{"compound": "As1 Sn2", "space_group": "P-3m1", "method": "r²SCAN+rVV10", "highest plasma frequency of any direction [eV]": 9.21}
{"compound": "Ag1 La1 O6 Ti2", "space_group": "R3", "method": "DFT-r2SCAN", "magnetic moment [μB/atom]": 0.00}
{"compound": "Al1 Be1 H1 Th1", "space_group": "P3m1", "method": "DFT-r2SCAN", "volume [Å³/atom]": 15.8}
{"compound": "C1 I1 Sc2", "space_group": "P6_3/mmc", "method": "DFT-r2SCAN", "resistivity at 300 K [μΩ cm]": 66.6}
{"compound": "zirconium nitride fluoride (ZrNF)", "space_group": "R-3m", "method": "r²SCAN+D4", "formation energy [eV/atom]": -2.85}
{"compound": "Co1 Si1 Ti1", "space_group": "P-62m", "method": "DFT-r2SCAN", "largest atomic moment [μB]": 0.92, "magnetisation [T]": 0.00, "size of the spin polarisation at Fermi level [%]": 0.0, "lead of parallel spins over the best other order [meV per magnetic atom]": -30}
{"compound": "TiNb2Cd", "space_group": "F-43m", "method": "r²SCAN+rVV10", "formation energy [eV/atom]": 0.15}
{"compound": "AgVO3", "space_group": "Pmc21", "method": "DFT-r2SCAN", "magnetic moment [μB/atom]": 0.00}
{"compound": "Ba1 Ni1 O2", "space_group": "Cmcm", "system": "temperature: 300", "method": "Boltzmann equation in PET-MAD, on a structure that the potential relaxed and DFT didn't", "share of the lattice thermal conductivity that is tunnelling between modes at 300 K by the Boltzmann equation in a learned potential [%]": 3, "share of the heat-carrying phonons' scattering that is by four-phonon collisions at 300 K by the Boltzmann equation in a learned potential [%]": 14, "free path beyond which half of the heat is carried at 300 K by the Boltzmann equation in a learned potential [nm]": 10.6}
{"compound": "alpha-hexaboron monoxide", "method": "DFT-r2SCAN", "magnetic moment [μB/atom]": 0.00}
{"compound": "InVO4", "space_group": "Cmcm", "method": "DFT-r2SCAN", "static permittivity behind the polarons": 8.9}
{"compound": "Mo2 O6 Sr1", "space_group": "Fm-3m", "method": "DFT-r2SCAN", "redness a* less yellowness b*": -7}
{"compound": "CsIBr2", "space_group": "R-3m", "method": "rev-vdW-DF2", "magnetic moment [μB/atom]": 0.00}
{"compound": "O6 Sr2 Ti1 Zr1", "space_group": "P2_1/c", "method": "DFT-r2SCAN", "static dielectric constant": 74.6}
{"compound": "disodium carbonate (Na2CO3)", "space_group": "C2", "method": "DFT-r2SCAN", "formation energy [eV/atom]": -1.88, "measured": "Na2CO3 (C2/m): formation enthalpy -1131 kJ/mol (298 K)"}
{"compound": "Be1 Ca2 N2", "space_group": "I4/mmm", "method": "DFT-HSE06", "calculated least direct gap [eV]": 2.08}
{"compound": "Mo2 Na1 S4", "space_group": "C2/m", "method": "DFT-r2SCAN", "volume [Å³/atom]": 19.1}
{"compound": "Ba1 Hg1 O2", "space_group": "R-3m", "method": "r²SCAN+rVV10", "change of the mean refractive index with pressure [10⁻³ per GPa]": 12.52, "largest acousto-optic figure of merit for longitudinal sound [10⁻¹⁵ s³/kg]": 8.14, "largest Brillouin figure n⁷p²/ρv [10⁻⁹ m² s/kg]": 235.8}
{"compound": "ThCr2Si2-type BaRh2As2", "space_group": "I4/mmm", "method": "DFT-r2SCAN", "phonon-limited resistivity at 300 K along the best direction in r2SCAN [μΩ cm]": 36.94}
{"compound": "Ca1 Mn2 Sb2", "space_group": "P-3m1", "system": "spins: c", "method": "r²SCAN with spin-orbit coupling", "inversion energy by r2SCAN (negative if inverted) [eV]": 1.03}
{"compound": "Nb4FeSi", "space_group": "P4/mcc", "system": "wavelength: 633, thickness: 200", "method": "r²SCAN, for the best-conducting or the mean polarisation", "remark": "above a zero of ε1 at 0.55 eV that is too damped to count", "energy of the lowest plasmon for the best-conducting or the mean polarisation [eV]": 21.05}
{"compound": "Br1 Po1 Rh1", "space_group": "C2/m", "method": "HSE06 with spin-orbit coupling", "inversion energy by HSE06 (negative if inverted) [eV]": 1.50, "band gap by HSE06 with spin-orbit coupling [eV]": 1.00, "topological band gap by HSE06 [eV]": 0.00}
{"compound": "Al1 F6 Lu1", "space_group": "P4_2/n", "method": "DFT-r2SCAN", "static dielectric constant": 5.3}
{"compound": "elpasolite Cs2KAlF6", "space_group": "Fm-3m", "method": "DFT-HSE06", "calculated band gap [eV]": 9.41}